Simulation summary

the reaction Ru(dmpd)2* → Ru(CH3C(CH2)CHC(CH2)CH2)(dmpd)* + H* on Ru(10-15) precovered with 1.2 dmpd per nm², 1.69 nm² cell, dmpd: 2,4-dimethylpentadienyl
functional: harmonic transition-state theory on r2SCAN+rVV10//rev-vdW-DF2
remark: the same calculation in rev-vdW-DF2 missed its lab check on clean surfaces' barriers; may be too fast, as any rise to the separated fragments isn't counted
decadic logarithm of the reactive sticking coefficient at 300 °C in the absence of blocking by the layer: 0.0

N(CH3)2-elimination step of adsorbed Mo((CH3)3CN)2(N(CH3)2)2 on Mo(110) at an Zn areal density of 14.3 nm⁻², yielding Mo((CH3)3CN)2(N(CH3)2)* and N(CH3)2*, 1.75 nm² of surface per periodic cell
functional: harmonic transition-state theory on RPBE//rev-vdW-DF2
remark: DFT didn't follow the whole path; may be too fast, as any rise to the separated fragments isn't counted
log10 of the reactive sticking probability at 300 °C: -27.6

reaction O2* → 2 O* on Rh(211) precovered with 1.7 hfac per nm², 1.78 nm² cell, hfac: hexafluoroacetylacetonate
functional: harmonic transition-state theory on r2SCAN+rVV10//rev-vdW-DF2
remark: the same calculation in rev-vdW-DF2 missed its lab check on clean surfaces' barriers; the layer has a lower arrangement that the search missed; the search may have missed a lower arrangement of the layer; any barrier to entering the layer is left out; the slab's lower magnetic state isn't used
decadic logarithm of the reactive sticking coefficient at 300 °C in the absence of blocking by the layer: 0.0